First-principles data

Within r²SCAN+D3(BJ), ordered Hf0.6Ti0.4S2 [C2/m, monoclinic] is found to have a cell length a of 13.15 angstrom, a unit-cell edge length b of 3.549 angstrom, a lattice parameter c of 13.55 angstrom, a density ρ of 5.002 g/cm^3, a mean NN distance of 2.467 angstrom and a lattice angle β of the conventional cell of 92.56 deg.
A Sn dopant on a Ta site in tantalum phosphide [I4_1md, tetragonal] (1-in-18 replacement) was studied in r2SCAN, where its cell length a equals 3.337 angstrom, its average distance from the dopant site to its 6 nearest neighbors equals 2.657 angstrom and its per-atom volume change ΔV/V0 equals 1.353 %.
Within r2SCAN, a N dopant on an O site (4-fold site) in RbFeS2O8 [P-3, trigonal] (1-in-24 replacement) (remark: not the ground state) is found to have a cell length a of 4.886 angstrom, a lattice parameter c of 8.374 angstrom, a mean distance between the dopant and the closest atom of 1.543 angstrom and a per-atom volume change ΔV/V0 of 1.229 %.
A Zn dopant on a Rh site in MnFeRh4Al2 [P4/mmm, tetragonal] (1-in-16 replacement) was studied in r2SCAN, where its cell length a equals 4.238 angstrom, its lattice parameter c equals 5.995 angstrom, its average distance from the dopant site to its 8 nearest neighbors equals 2.619 angstrom and its per-atom volume change ΔV/V0 equals 0.189 %.